Crystal & Theory & Result \\
\hline
a Σ11(332) grain boundary in W with B in hole 2 and N in hole 3 and Si for its roomy atom & r2SCAN (on a learned potential's structure, lead ang: 32, mesh ang: 28, transmission mesh ang: 130) & specific resistance 2.303 fΩ m² \\
B(OH) + H$_{3}$Si–SnH$_{3}$ insertion reaction & CCSD(T) at the basis limit & barrier to insertion 53.01 kJ mol⁻¹; reaction energy ΔE -157.24 kJ mol⁻¹; attacker singlet/triplet gap 299.75 kJ mol⁻¹ \\